| Formula | System | Functional | Remark | Result |
|---|---|---|---|---|
| Zn_Si defect near the interface between amorphous SiO2 and the amorphous InGaZnO4 beneath it | distance to interface 1 = 2.3 Å, in a-SiO2, O coordination number 4 | HSE06 hybrid DFT | one site in one model; includes a wider rearrangement of the stack; involves a charge at which the stack's own anions bond to each other; not converged with the cell's size; this method missed its lab check | ε(+2/+1) − E_VBM, a-InGaZnO4 0.90 eV; E_c − E(+2/+1), amorphous InGaZnO4 1.73 eV; ε(+2/+1) − E_VBM, a-SiO2 1.43 eV; E_c − E(+2/+1), amorphous SiO2 6.04 eV; ε(+1/0) − E_VBM, a-InGaZnO4 1.39 eV; E_c − E(+1/0), amorphous InGaZnO4 1.23 eV |
| C on O's site near the interface of amorphous HfO2 on amorphous InGaZnO4 | 1.0 Å into the amorphous InGaZnO4 from interface 2 | TASK | one site in one model; a metastable level in HSE06; the glass itself may hold the carrier; includes a wider rearrangement of the stack; the same calculation in HSE06 missed its lab check | ε(+5/+4) − E_VBM, a-InGaZnO4 0.90 eV; ε(+3/+2) − E_VBM, a-InGaZnO4 2.15 eV; ε(+1/0) − E_VBM, a-InGaZnO4 2.16 eV |
| N_O defect near the interface between amorphous Al2O3 and the amorphous InGaZnO4 beneath it | 0.2 Å into the a-InGaZnO4 from interface 1 | HISS | one site in one model; includes a wider rearrangement of the stack; its depth differs with its charge; the same calculation in HSE06 missed its lab check | ε(+5/+4) − E_VBM, a-InGaZnO4 2.15 eV |